Calculated properties

crystal; system; functional; remark; result
the first transition state in the aqueous cleavage of the Si-C bond of Si(CH3)(OH)2-CH3 (a cluster model of a low-k organosilicate) by HF; "3 further explicit waters, etchant at 1 mol/L, dissociative path; at this point: Si-C breaks and 3 H transfers"; ωB97M-V/SMD//B3LYP-D4; -; "Si-C Wiberg bond order (bond to the leaving group) 0.41; intrinsic atomic orbital charge on the central Si 1.79 e; intrinsic atomic orbital charge on the leaving C -0.90 e"
gaseous HfI3; name: hafnium triiodide; binary-encounter-Bethe (BEB) theory on G0W0 levels//ωB97X-D3(BJ); not checked against measurements; "total electron-impact ionization cross section at 8 eV 0.0528 Å²; total electron-impact ionization cross section at 10 eV 0.351 Å²; total electron-impact ionization cross section at 12 eV 2.59 Å²; total electron-impact ionization cross section at 15 eV 7.12 Å²; total electron-impact ionization cross section at 20 eV 12.6 Å²; total electron-impact ionization cross section at 30 eV 18.5 Å²"